Computed values

La2RuN3 in Immm; DFT (r2SCAN); mean spins with what they induce (Ru) 1.89 μB
orthorhombic CoMoTeO6 in P21212; r2SCAN+U+rVV10; mean spins with what they induce (Co) 3 μB